Computed values

tetragonal molybdenum monoboride by RPBE + Boltzmann transport (remark: the same calculation in r2SCAN missed its lab check) => ρph along the a axis at 295 K 13.2 micro-ohm cm, ρc(295 K), phonon-limited 17.8 micro-ohm cm, orientationally averaged phonon-limited resistivity at 295 K 14.5 micro-ohm cm
Nb3B4 (Immm) by r²SCAN + Boltzmann transport (remark: this method missed its lab check) => ρph along the a axis at 295 K 7.84 micro-ohm cm, electrical resistivity due to phonon scattering at 295 K, current along b 10.3 micro-ohm cm, ρc(295 K), phonon-limited 11.3 micro-ohm cm, orientationally averaged phonon-limited resistivity at 295 K 9.58 micro-ohm cm